Calculated properties

Hf3ZrC2 [R-3m], dilute As solute by r2SCAN → heat of solution of As on C's site -0.87 eV, heat of solution of As on C's site at saturation 2.44 eV, change of volume by one atom of As on C's site 12.5 Å³
monoclinic C3 Nb2 Ta1 [C2/m], dilute As impurity by PBEsol → heat of solution of As on C's site 3.10 eV, heat of solution of As on C's site at saturation 3.53 eV, change of volume by one atom of As on C's site 12.9 Å³
titanium silicon carbide MAX phase, dilute As impurity by r2SCAN → heat of solution of As on C's site 1.74 eV, heat of solution of As on C's site at saturation 2.86 eV, change of volume by one atom of As on C's site 12.9 Å³
rhombohedral C2 Ti1 V1 [R-3m], dilute As impurity by r2SCAN → heat of solution of As on C's site 2.82 eV, heat of solution of As on C's site at saturation 3.01 eV, change of volume by one atom of As on C's site 13.5 Å³